| compound | space group | system | theory | remark | electron effective mass m* [m₀] |
|---|---|---|---|---|---|
| Sr2ZrSnO6 | I4/m | -2% biaxial strain in the (110) plane | GGA-PBEsol | doubtful | 0.55 |
| NaSr2O6Br | Fm-3m | in the NaSr2O6I lattice | GGA-PBEsol | - | 0.46 |
| Pb3SnTi2O9 | Cm | - | BLYP | - | 1.24 |
| MgGeN2 | R-3m | - | GGA-PBEsol | - | 0.39 |